Simulation summary

non-polar orthorhombic (Pbcn) HfO2, clamped to the polar phase's (111) plane at +3% biaxial strain, in its own lowest orientation / DFT (r2SCAN) (remark: not checked against measurements) / calculated E$_g$: 5.3 eV
TiO$_2$:Ge (rutile, 1 Ge_Ti in 8 f.u.), fully strained epitaxial (101) film on MoO$_2$, P1 phase / DFT-LDA (remark: not checked against measurements) / calculated E$_g$: 2.0 eV
wurtzite AlN alloyed with Mg and Hf at 8.33% and 8.33% of the cation sites, respectively, (0001) film, +1% biaxial strain, one Al$_{40}$Mg$_4$Hf$_4$N$_{48}$ SQS / HSE06 on r2SCAN+rVV10 geometries (remark: this method missed its lab check) / calculated E$_g$ (counting any defect levels): 3.9 eV
P42/nmc tetragonal ZrO$_2$ containing 3.12% scandium and 3.12% tantalum on the metal sites, fully relaxed Zr$_{30}$ScTaO$_{64}$ supercell, one special quasi-random structure / hybrid DFT (HSE06) (remark: not checked against measurements) / calculated E$_g$ (counting any defect levels): 5.6 eV